Calculated properties

| compound | symmetry | system | lab value | functional | remark | result |
|---|---|---|---|---|---|---|
| Ga2Cu2Sr | No. 129 | - | - | MACE-MPA-0 (machine-learned potential) | - | enthalpy of formation -0.3 eV atom⁻¹ |
| TaSSe | - | 2D slab | - | PBEsol | - | average DOS within approximately ±0.2 eV of the Fermi level 0.806 states/eV per atom |
| ReSTe | No. 8 | - | - | LDA | doubtful: it includes the strain energy of another functional's geometry | enthalpy of formation -0.2 eV atom⁻¹ |
| hcp Ni | P63/mmc | - | Ni (Fm-3m): saturation moment per atom = 0.606 μB (at absolute zero) | r2SCAN+rVV10 | doubtful | net magnetization 0.7 Bohr magnetons per atom |